[r2SCAN] amorphous In-Ga-Zn-O (In:Ga:Zn = 3:2:1), O atom (bonded to 2 In and 1 Zn; 3.55 Å from the defect) at interstitial H (charge -1; as a hydroxyl; nearest metals Ga at 2.4 Å, In at 2.8 Å, In at 2.9 Å, In at 3.1 Å and Ga at 3.1 Å) (remark: such values missed their lab check; a learned potential made the glass; metals trap two of the electrons, and in HSE06 such forms are almost never as stable as charge +1; includes a lasting rearrangement of the glass): ¹⁷O quadrupolar coupling constant C_Q = 3.82 MHz, quadrupolar asymmetry parameter η_Q = 0.09
[HSE06 (relaxed in HSE06)] interstitial oxygen in amorphous InGaZnO4 quenched at 270 K/ps, at a site where it rests at charge 0 as a peroxide ion, with O bonded to In at 2.18 Å, In at 2.21 Å, and O bonded to In at 2.11 Å (remark: a learned potential made the glass; not checked against measurements, and a related check on crystals missed; one site in one model): effective correlation energy U = -1.16 eV
[r2SCAN-D4//PBE0-D3(BJ)] the gas-phase reaction SiCl(NMe2)3 → SiCl(NMe2)2 + NMe2 (remark: not checked against measurements): BDE_298 = 370.6 kJ/mol
[r2SCAN+rVV10] clean (0001) surface of ruthenium, (1-ethyl-1,4-cyclohexadiene)(ethylbenzene)ruthenium adsorbed on a full inhibitor layer of aniline (bound by aniline → C6H6N* + ½ H2; 1.9 per nm²), 1.57 nm² supercell: nearest-neighbour distance from the molecule's H to surface Ru = 2.94 angstrom, h(Ru) of the precursor above the uppermost heavy atom of the unperturbed layer = 3.3 angstrom, net charge of the adsorbed molecule by Bader charge analysis = -0.03 e
[r2SCAN with semicore states] Ga2O3 in the amorphous phase, O atom (bonded to 3 Ga at 1.84 to 2.26 Å), pristine structure from quench run 4 (remark: such values missed their lab check; a learned potential made the glass; the sign means little, as η is near 1): ¹⁷O quadrupolar coupling constant C_Q = -4.60 MHz
[ωB97M(2)//PBE0-D3(BJ)] gas-phase reaction Ti(C5Me5)(OiPr)3 → Ti(C5Me5)H(OiPr)2 + Me2CO (remark: not checked against measurements): reaction enthalpy change, ΔH_rxn (298 K) = 187.4 kJ/mol
[rev-vdW-DF2] clean AlAs(110), band of the bend of AsH bonded to three Al (the lower in wavenumber of 2 such; one mode per cell) at the reacting site after the step AsH2C(CH3)3(g) → AsHC(CH3)3* + H* (at two bonded surface atoms (bare Al and bare As)), 1.4 nm² cell (remark: the product may have lower forms): harm. freq. = 513 cm-1
[optB88-vdW//rev-vdW-DF2] HF adsorbed on Al/Ni-terminated NiAl(110) (remark: the same calculation in rev-vdW-DF2 missed its lab check): adsorption energy (negative values indicate binding) = -0.24 eV
[r2SCAN+rVV10] shorted parallel-plate capacitor made of (0001)-oriented WZ AlN and (111)-oriented, titanium-terminated TiN electrodes, single-domain slab with 16 cation planes, rock-salt-structured TiN strained to match it, abrupt contacts, planes indexed in the direction of the polarization (remark: not checked against measurements): average atoms-in-molecules (AIM) charge per cation in cation layer 13 = 2.40 e, average atoms-in-molecules (AIM) charge per cation in cation layer 14 = 2.40 e, average atoms-in-molecules (AIM) charge per cation in cation layer 15 = 2.40 e, average atoms-in-molecules (AIM) charge per cation in cation layer 16 = 1.46 e
[r2SCAN ΔSCF on r2SCAN+rVV10 geometries] pristine CoSi2(111) terminated by a complete Si–Co–Si triple layer, Xe atom (no bond to the surface) of reacted XeF2 (split into Xe (with no bond to the surface) and 2 × F (on Si)), 0.91 nm⁻² coverage (remark: its lab check passed, but had no case like this; other products may be lower): Xe 3d5/2 core-level binding energy relative to E_F (calibrated against one experimental peak) = 669.67 eV
[ωB97M-V/C-PCM//B3LYP-D4] Sc-O bond breaking by OH⁻(aq) in Sc2O3 modeled as a ScF2(H2O)-OSc(OH)2(H2O) cluster, hydrolysis in 1 M etchant with 3 extra explicit solvent waters (remark: this method missed its lab check; includes the metal's uptake of water; the metal may hold too few waters; forms with a further bridge, which can be much lower, were left out): reactant-complex free energy at 25 °C, referenced to the free reactants = -153.5 kJ/mol, Gibbs energy of activation Δ‡G from separated reactants (scandium–oxygen bond cleavage, T = 25 °C) = -91.9 kJ/mol, Gibbs free energy of the product complex relative to the separated reactants at 25 °C = -99.3 kJ/mol
[harmonic transition-state theory on optB88-vdW//rev-vdW-DF2] reaction Si(CH3)(OC(CF3)(CHC(CF3)(O)))* → hfac* + SiCH3* on Ir(111), hfac: hexafluoroacetylacetonate (remark: the same calculation in rev-vdW-DF2 missed its lab check on barriers): log10 of the rate constant of the forward reaction in s⁻¹ at 200 °C = 7.0, log10 of the rate constant of the forward reaction in s⁻¹ at 300 °C = 8.1, log10 of the rate constant of the forward reaction in s⁻¹ at 400 °C = 9.0, log₁₀(k_−1/s⁻¹), reverse step, per site with θ = 1 for each reacting adsorbate, T = 300 °C = 10.8
[HSE06] Si, vacancy paired with the lithium interstitial, total magnetic moment 2 μB for q = +1 and 3 μB for q = 0 (remark: the spin is unsure; one vibration describes it poorly; such values missed their lab check): Huang-Rhys parameter for charge state +1, from the relaxed geometry of charge state 0 = 11, effective harmonic phonon energy of the q = +1 potential energy curve in the +1/0 configuration coordinate diagram = 15 meV, Huang-Rhys parameter for charge state 0, from the relaxed geometry of charge state +1 = 10, effective harmonic phonon energy of the q = 0 potential energy curve in the +1/0 configuration coordinate diagram = 20 meV, PL FWHM (0 K, electron capture, initial charge +1) = 0.10 eV
[r2SCAN] alpha-Si3N4 (P31c), Sb on Si's site, on the 6c site with 4 N neighbours at a mean 1.74 Å (remark: this charge state isn't settled): nearest-neighbor Sb-N distance (charge state -5) = 2.23 angstrom, off-center distance of the Sb dopant, charge state -5 = 0.61 angstrom
[HSE06 on r2SCAN geometries] SiC (P63mc), P on Si's site at the C core of the basal 90° Shockley partial, 4H polytype, Burgers vector 1/3⟨1-100⟩, line along ⟨11-20⟩, glide plane (0001), core structure: glide set, with the double-period reconstruction, one defect per 12.3 Å of line (remark: not checked against measurements): most stable charge state at the dislocation core with the Fermi level at mid-gap = 1 e, most stable charge state in the bulk with the Fermi level at mid-gap = 1 e, ε(+1/-1) − E_VBM,bulk at the core = 2.63 eV
[LAK on r2SCAN geometries] amorphous In-Ga-Zn-O (In:Ga:Zn = 2:2:1), O atom (bonded to 3 In and 1 Ga; 3.38 Å from the defect) at interstitial H (charge -1; as H on metal; nearest metals Zn at 1.9 Å, In at 1.9 Å, In at 2.1 Å, In at 3.2 Å and In at 3.3 Å) (remark: such values missed their lab check; a learned potential made the glass; usually not the lowest form at this charge): ¹⁷O quadrupolar coupling constant C_Q = -1.23 MHz